{"compound": "GaB₂P₃", "space_group": "P3m1", "system": "+0.8% (0001) biaxial strain", "method": "r2SCAN meta-GGA", "unit-cell parameter a [Å]": 3.439, "length of lattice vector c [Å]": 8.504, "mass per unit volume [g/cc]": 3.514, "average distance from each atom to its closest neighbor [Å]": 2.026, "shortest Ga–X distance (X in the first shell) [Å]": 2.225, "maximum distance from Ga to its first-shell neighbors [Å]": 2.333}
{"compound": "Ba4PI4Br", "space_group": "C2/m", "system": "+1.6% biaxial strain in the (100) plane", "method": "r2SCAN meta-GGA", "unit-cell parameter a [Å]": 21.43, "b lattice parameter [Å]": 4.921, "length of lattice vector c [Å]": 9.422, "mass per unit volume [g/cc]": 4.059, "average distance from each atom to its closest neighbor [Å]": 3.364, "shortest I–X distance (X in the first shell) [Å]": 3.421}